non-crystalline Si0.58N0.42 (2.717 g/cm3) was studied in r2SCAN+rVV10 (remark: a learned potential made the glass), where its Young's modulus equals 193 GPa, its mean coordination equals 3.58, its mean bond length equals 1.935 Å, its formation energy equals -0.661 eV/atom and its pressure equals -2.5 GPa. Within r2SCAN+rVV10, amorphous Si45Y29Al17B9 oxide (remark: a learned potential made the glass) is found to have a density of 3.371 g/cm³, a Young's modulus of 87.7 GPa, a mean coordination of the cations of 4.75, a mean bond length of 1.923 Å and a formation energy of -3.24 eV/atom.